First-principles data

r²SCAN predicts that an InGaN2(010) slab in Cm, no. 8 (6.8-Å-thick slab) has a conduction band minimum below the vacuum level of 4.58 eV.
r²SCAN gives a 2D sheet of ZrSSe in P-3m1, no. 164 (layer count 2) a conduction band minimum below the vacuum level of 5.26 eV.
GGA-PBE gives a neutral iodine vacancy defect in a sheet of GeI2 (36-site supercell) a conduction band minimum below the vacuum level of 4.33 eV.
PBE+D3 predicts that a 4H-SiC(10-10) slab in P6_3mc, no. 186 (5.3 Å slab, dangling bonds saturated with H) has a conduction band minimum below the vacuum level of 1.95 eV.
PBE+D3(BJ) gives a ZnSnAsSb(11-20) slab in R3m, no. 160 (10.6-Å-thick slab) a conduction band minimum below the vacuum level of 4.43 eV.
GGA-PBEsol predicts that the (010) surface of Ga2AlP2As in Imm2 (7.8 Å film) has a conduction band minimum below the vacuum level of 4.28 eV.
GGA-PBEsol predicts that a CuPt-ordered InGaP2(11-20) slab in R3m, no. 160 (4.0-Å-thick slab) has a conduction band minimum below the vacuum level of 3.73 eV.
Experiment gives GeTe (R3m) an electron affinity of 4.2 eV (2e+20 carriers per cm³, from Al-Al2O3-GeTe junction, tunnelling). HSE06@PBE predicts that the (11-20) surface of α-GeTe in R3m (8.3 Å film) has a conduction band minimum below the vacuum level of 3.88 eV.
GGA-PBEsol predicts that an AlTaO4(010) slab in Pbcn, no. 60 (5.6-Å-thick slab) has a conduction band minimum below the vacuum level of 3.07 eV.
HSE06@PBE predicts that a 2D sheet of BiSb3Te4Se2 (remark: doubtful) has a conduction band minimum below the vacuum level of 4.09 eV.
HSE06@PBE predicts that a 2D sheet of WSeTe in P-3m1, no. 164 (layer count 3) (remark: doubtful) has a conduction band minimum below the vacuum level of 3.44 eV.
r²SCAN gives a 2D sheet of HfSSe a conduction band minimum below the vacuum level of 4.97 eV.